| compound | symmetry | theory | remark | result |
|---|---|---|---|---|
| BaYCuFeO5 | P4/nmm, No. 129 | r²SCAN+U | - | energy of formation -2.48 eV per atom |
| MnCuP | Pnma, No. 62 | DFT (r2SCAN) | - | theoretical band gap 0.00 eV |
| Ba2Mn3CuGe4 | P4/nmm, No. 129 | DFT (r2SCAN) | - | shear modulus 43 GPa; Young's modulus 104 GPa |
| LaWO5 | P-1, No. 2 | r²SCAN+rVV10 | - | density 7.57 g/cm³; energy above competing phases 65 meV/atom; cohesive energy 6.64 eV/atom |
| MgTi3O6 | Ia-3, No. 206 | DFT (r2SCAN) | the magnetic order is undecided | largest atomic moment 0.45 μB; magnetisation 0.20 T; size of the spin polarisation at Fermi level 89 %; lead of parallel spins over the best other order 1 meV per magnetic atom |
| MnPtAl2 | P4/mmm, No. 123 | DFT (r2SCAN) | - | theoretical band gap 0.00 eV |
| LiFeSe2 | I-42d, No. 122 | r²SCAN+rVV10 | - | volume 22.6 Å³ per atom |
| Cr6Si5 | Ibam | DFT (r2SCAN) | - | volume 12.3 Å³ per atom |
| TaReB | P-62m | DFT (r2SCAN) | - | net moment 0.00 μB per atom |
| TiCN2 | P2/c | DFT (r2SCAN) | - | energy of formation -0.55 eV per atom |
| As2TeSe2 | P2_1/c, No. 14 | r²SCAN+D4 | - | shear modulus 12 GPa; Young's modulus 31 GPa |
| Rh(BF4)F2 | P2_1/c, No. 14 | DFT (r2SCAN) | - | theoretical least direct gap 1.72 eV |
| Ba3Ta4TcO15 | P4/mbm, No. 127 | hybrid DFT (HSE06) | - | theoretical least direct gap 2.74 eV |
| NbN2 | C2/m | DFT (r2SCAN) | - | density 4.47 g/cm³; energy above competing phases 48 meV/atom; cohesive energy 6.25 eV/atom; states at Fermi level 0.16 per eV per atom |
| RbBC7(100) surface | Ama2, No. 40 | r²SCAN+rVV10 | - | surface energy 0.46 J/m² |
| ordered Sb2Se2.5S0.5 | P2_1/m, No. 11 | r²SCAN+rVV10 | - | energy above competing phases 11 meV/atom; cohesive energy 3.06 eV/atom |